Calculated properties

crystal & symmetry & system & theory & remark & energy of formation [eV/atom] \\
\hline
Mg4NbSbAs6 & Cm, #8 & - & PET-MAD-S 1.6+D3(BJ) (machine-learned potential) & - & -0.4 \\
TaW2B4 & Immm, #71 & - & DFT (r2SCAN) & - & -0.5 \\
ScZr4N4 & I4/m, #87 & - & DFT-PBEsol & - & -1.8 \\
NaScS2 & R-3m & - & hybrid DFT (HSE06) & - & -2.0 \\
Y3Sc3C2 & C2, #5 & - & r2SCAN-L & doubtful: it includes the strain energy of another functional's geometry & -0.3 \\
SrMg2Sn2 & P4/nmm, #129 & - & MS-PBEl & doubtful: it includes the strain energy of another functional's geometry & -0.4 \\
Mg4ZnIn5 & P-1 & - & OFR2 & doubtful: it includes the strain energy of another functional's geometry & -0.1 \\
ordered HfSi0.5Ge0.5O4 & I-4m2, #119 & - & optB88-vdW & - & -3.1 \\
IrSbTe & Pca21, #29 & - & hybrid DFT (HSE06) & doubtful: two programs disagree under PBEsol & -0.6 \\
Ir2Ni10CuAu3 & Pmmm, #47 & - & DFT (r2SCAN) & doubtful: it includes the strain energy of another functional's geometry & 0.1 \\
BiPS & Pnma, #62 & - & DFT (r2SCAN) & doubtful: it includes the strain energy of another functional's geometry & -0.1 \\
Hf3GeN2 & P63/mmc, #194 & - & BEEF-vdW & doubtful: it includes the strain energy of another functional's geometry & -1.3 \\
Cd3Al2GaBi3Te3 & Cm & - & DFT-PBEsol & - & -0.1 \\
LiGaS2 & I-42d, #122 & - & AM05 & doubtful: it includes the strain energy of another functional's geometry & -1.0 \\
Sr3Cu2O5 & Immm & - & DFT (r2SCAN) & - & -2.2 \\
BaCu2Si & P63/mmc, #194 & - & hybrid DFT (HSE06) & doubtful: it includes the strain energy of another functional's geometry & -0.3 \\
V2WGe6 & C222, #21 & - & hybrid DFT (HSE06) & - & -0.1 \\
FeCoPt & I4mm, #107 & - & DFT-PBEsol & - & 0.0 \\
AgSi2As3 & Cc & - & DFT-PBEsol & - & 0.0 \\
ordered Ti2Si0.5Ge0.5WC4 & Cm, #8 & - & hybrid DFT (HSE06) & doubtful: it includes the strain energy of another functional's geometry & 0.0 \\
Rb2SrSn2Se4 & C2/m & - & hybrid DFT (HSE06) & - & -1.2 \\
ZnNbF6 & P312, #149 & - & DFT-PBEsol & - & -2.7 \\
BaPt2As2 & I4/mmm, #139 & - & hybrid DFT (HSE06) & doubtful: it includes the strain energy of another functional's geometry & -0.9 \\
Sc3CF3 & R-3, #148 & 2D form, 1 layer & PET-MAD-S 1.6 (machine-learned potential) & doubtful: it includes the strain energy of another functional's geometry & -2.7 \\
IrNi7GeSi7 & Pm, #6 & - & hybrid DFT (HSE06) & - & -0.5 \\
TaAs2 & I4/mmm, #139 & - & hybrid DFT (HSE06) & doubtful: it includes the strain energy of another functional's geometry & -0.3 \\
half-Heusler TiNiGe & F-43m, #216 & - & DFT-PBEsol & - & -0.7 \\
HfZr2STe5 & Cm & sheet, 1 layer & DFT (LDA) & doubtful: it includes the strain energy of another functional's geometry & -0.9 \\
Ti2NbMo3 & Amm2 & - & PET-OMat-S (machine-learned potential) & - & -0.1 \\
Al3SbAs2 & Cmcm, #63 & - & OFR2 & - & -0.2 \\
NaTiAlTaO6 & R3 & - & DFT-PBEsol & - & -2.7 \\
CaLaYAg & P4mm & - & hybrid DFT (HSE06) & doubtful: it includes the strain energy of another functional's geometry & -0.1 \\